Formula	Symmetry	Case	Method	Remark	Result
Ti	P63/mmc	free-standing 0.42 nm diameter [10-10] nanowire, 4 atoms per repeat, 300 K, current along the wire	PBEsol on rescaled r2SCAN geometries	not checked against measurements	ballistic conductance 3.85 G₀; ballistic conductance per cross-sectional area 2.24 ×10¹⁵ S/m²; ratio to the bulk's ballistic conductance per area 3.56; ratio to the bulk's conductivity (at the same constant relaxation time) 3.51; share of the ballistic conductance in the majority spin channel 48 %
orthorhombic HfSi$_2$	Cmcm	free-standing [001] NW (diameter 0.58 nm), 6 atoms per unit cell, composition Hf$_2$Si$_4$, T = 300 K, transport along the wire axis	PBEsol + non-self-consistent spin-orbit coupling on rescaled r2SCAN geometries	not checked against measurements	ballistic conductance (Fermi level shifted by -0.2 eV) 3.65 G₀; ballistic conductance (Fermi level shifted by -0.1 eV) 4.36 G₀; ballistic conductance (Fermi level shifted by +0.1 eV) 3.92 G₀; ballistic conductance (Fermi level shifted by +0.2 eV) 5.21 G₀
ScAl	Pm-3m	free-standing 0.58 nm diameter [111] nanowire, 8 atoms per repeat, as Al4Sc4, 300 K, current along the wire	RPBE on rescaled r2SCAN geometries	not checked against measurements; partly reconstructed from the ideal cut; very sensitive to the Fermi level	ballistic conductance 1.40 G₀; ballistic conductance per cross-sectional area 0.403 ×10¹⁵ S/m²; ratio to the bulk's ballistic conductance per area 1.05; ratio to the bulk's conductivity (at the same constant relaxation time) 0.761; share of the ballistic conductance in the majority spin channel 53 %
cubic Ir	Fm$\bar{3}$m	free-standing [110] NW (diameter 2.15 nm), 69 atoms/cell, 300 K, I ∥ wire axis	RPBE on rescaled r2SCAN geometries	not checked against measurements	ballistic conductance 70.3 G₀; ballistic conductance per cross-sectional area 1.48 ×10¹⁵ S/m²; ratio to the bulk's ballistic conductance per area 0.741; ratio to the bulk's conductivity (at the same constant relaxation time) 0.465
hexagonal NbSi$_2$	P6$_2$22	free-standing [2$\bar{1}$$\bar{1}$0] NW (diameter 1.18 nm), 36 atoms per unit cell, composition Nb$_{12}$Si$_{24}$, T = 300 K, transport along the wire axis	PBEsol + non-self-consistent spin-orbit coupling on rescaled r2SCAN geometries	not checked against measurements; partly reconstructed from the ideal cut; functionals differ widely on its moments; its moments gain little, and may vanish with more k-points; run without spin, though it may be magnetic	ballistic conductance (Fermi level shifted by -0.2 eV) 2.45 G₀; ballistic conductance (Fermi level shifted by -0.1 eV) 1.78 G₀; ballistic conductance (Fermi level shifted by +0.1 eV) 2.30 G₀; ballistic conductance (Fermi level shifted by +0.2 eV) 2.20 G₀
OsAl	Pm-3m	free-standing 0.45 nm diameter [111] nanowire, 6 atoms per repeat, as Al3Os3, 300 K, current along the wire	PBEsol on rescaled r2SCAN geometries	not checked against measurements	ballistic conductance (Fermi level shifted by -0.2 eV) 3.96 G₀; ballistic conductance (Fermi level shifted by -0.1 eV) 4.00 G₀; ballistic conductance (Fermi level shifted by +0.1 eV) 3.99 G₀; ballistic conductance (Fermi level shifted by +0.2 eV) 3.96 G₀
Ru2Si	Pnma	free-standing 0.93 nm diameter [010] nanowire, 21 atoms per repeat, as Ru14Si7, 300 K, current along the wire	r2SCAN	not checked against measurements; magnetic here, unlike the bulk, perhaps spuriously; functionals differ widely on its moments; another spin state competes	ballistic conductance 3.76 G₀; ballistic conductance per cross-sectional area 0.427 ×10¹⁵ S/m²; ratio to the bulk's ballistic conductance per area 0.566; ratio to the bulk's conductivity (at the same constant relaxation time) 0.340; share of the ballistic conductance in the majority spin channel 53 %
Pt2Si	I4/mmm	free-standing 0.46 nm diameter [110] nanowire, 6 atoms per repeat, as Pt4Si2, 300 K, current along the wire	r2SCAN	not checked against measurements; partly reconstructed from the ideal cut; another spin state competes	ballistic conductance 2.08 G₀; ballistic conductance per cross-sectional area 0.968 ×10¹⁵ S/m²; ratio to the bulk's ballistic conductance per area 1.79; ratio to the bulk's conductivity (at the same constant relaxation time) 2.03
trigonal NTa$_2$	P$\bar{3}$m1	free-standing [10$\bar{1}$0] NW (diameter 0.62 nm), 12 atoms per unit cell, composition Ta$_8$N$_4$, T = 300 K, transport along the wire axis	r2SCAN	not checked against measurements; magnetic here, unlike the bulk, perhaps spuriously; another spin state competes	ballistic conductance 1.62 G₀; ballistic conductance per cross-sectional area 0.417 ×10¹⁵ S/m²; ratio to the bulk's ballistic conductance per area 0.591; ratio to the bulk's conductivity (at the same constant relaxation time) 0.264; share of the ballistic conductance in the majority spin channel 67 %
trigonal Al$_3$Cu$_2$	P$\bar{3}$m1	free-standing [10$\bar{1}$0] NW (diameter 0.99 nm), 38 atoms per unit cell, composition Al$_{22}$Cu$_{16}$, T = 300 K, transport along the wire axis	PBEsol on rescaled r2SCAN geometries	not checked against measurements; run without spin, though it may be magnetic	ballistic conductance (Fermi level shifted by -0.2 eV) 3.36 G₀; ballistic conductance (Fermi level shifted by -0.1 eV) 3.91 G₀; ballistic conductance (Fermi level shifted by +0.1 eV) 3.46 G₀; ballistic conductance (Fermi level shifted by +0.2 eV) 4.33 G₀
Al3Ir	P63/mmc	free-standing 0.6 nm diameter [2-1-10] nanowire, 8 atoms per repeat, as Al6Ir2, 300 K, current along the wire	r2SCAN	not checked against measurements	ballistic conductance (Fermi level shifted by -0.2 eV) 2.95 G₀; ballistic conductance (Fermi level shifted by -0.1 eV) 2.99 G₀; ballistic conductance (Fermi level shifted by +0.1 eV) 3.00 G₀; ballistic conductance (Fermi level shifted by +0.2 eV) 3.01 G₀
orthorhombic Ni$_2$Si	Pnma	free-standing [100] NW (diameter 0.64 nm), 15 atoms per unit cell, composition Ni$_{10}$Si$_5$, T = 300 K, transport along the wire axis	RPBE on rescaled r2SCAN geometries	not checked against measurements; partly reconstructed from the ideal cut; functionals differ widely on its moments	ballistic conductance 2.11 G₀; ballistic conductance per cross-sectional area 0.486 ×10¹⁵ S/m²; ratio to the bulk's ballistic conductance per area 0.738; ratio to the bulk's conductivity (at the same constant relaxation time) 0.390; share of the ballistic conductance in the majority spin channel 61 %